First-principles data

α-cesium perrhenate (I4<sub>1</sub>/amd, tetragonal), at 8 GPa
functional: DFT-PBEsol
remark: doubtful
mean distance to the closest neighbouring atom: 1.901 Å

HfCr2TiN2 (Pm), +2.25% shear strain between [100] and [010]
functional: DFT-PBEsol
mean distance to the closest neighbouring atom: 1.994 Å
minimum first-shell coordination distance d<sub>min</sub> of Cr: 1.939 Å
largest Cr–ligand distance in the first coordination shell: 1.986 Å

magnesium germanium arsenide (I-42d, tetragonal), +2.4% biaxial strain in the (100) plane, other dimensions held
functional: DFT-HSE06
mean distance to the closest neighbouring atom: 2.516 Å
minimum first-shell coordination distance d<sub>min</sub> of Mg: 2.657 Å
largest Mg–ligand distance in the first coordination shell: 2.662 Å

ZrNiSi (P-62m), on the lattice of ZrRuSi
functional: DFT-r2SCAN
mean distance to the closest neighbouring atom: 2.586 Å
mean distance between the nickel site and the 12 closest atoms: 2.819 Å

AgCuO<sub>2</sub> (P2<sub>1</sub>/c, monoclinic), +1.8% shear strain between [100] and [010]
functional: DFT-r2SCAN
mean distance to the closest neighbouring atom: 1.932 Å
minimum first-shell coordination distance d<sub>min</sub> of Cu: 1.860 Å
largest Cu–ligand distance in the first coordination shell: 1.871 Å

Fe3Co (Immm), +4.5% biaxial strain in the (010) plane, other dimensions held
functional: DFT-r2SCAN
mean distance to the closest neighbouring atom: 2.493 Å
minimum first-shell coordination distance d<sub>min</sub> of Fe: 2.492 Å
largest Fe–ligand distance in the first coordination shell: 2.624 Å

CuNi<sub>5</sub>Zn<sub>2</sub> (I4/mmm, tetragonal), on the lattice of CuNi5Al2
functional: DFT-r2SCAN
mean distance to the closest neighbouring atom: 2.487 Å
mean distance between the zinc site and the 12 closest atoms: 2.502 Å

ScPd2 (Fd-3m)
functional: DFT-r2SCAN
remark: doubtful: two programs disagree under PBEsol
mean distance to the closest neighbouring atom: 2.786 Å
lattice constant a: 7.452 Å
mean distance between the scandium site and the 16 closest atoms: 3.124 Å

Au2InO4 (I41/a), on the lattice of Cu2InO4
functional: DFT-r2SCAN
mean distance to the closest neighbouring atom: 2.030 Å
mean distance between the gold site and the 4 closest atoms: 2.011 Å

Ti<sub>3</sub>Ge<sub>2</sub>SiN<sub>8</sub> (R3m, rhombohedral), on the lattice of Sn3Ge2SiN8
functional: DFT-r2SCAN
mean distance to the closest neighbouring atom: 1.953 Å
mean distance between the titanium site and the 6 closest atoms: 2.113 Å

Lu<sub>4</sub>AsTe<sub>3</sub> (Cmmm, orthorhombic), on the lattice of Sc4AsTe3
functional: DFT-r2SCAN
mean distance to the closest neighbouring atom: 2.811 Å
mean distance between the lutetium site and the 6 closest atoms: 2.906 Å

Mg2SnO4 (C2/m), +1.5% uniaxial strain along [100], other dimensions held
functional: DFT-r2SCAN
mean distance to the closest neighbouring atom: 1.975 Å
minimum first-shell coordination distance d<sub>min</sub> of O: 1.961 Å
largest O–ligand distance in the first coordination shell: 2.133 Å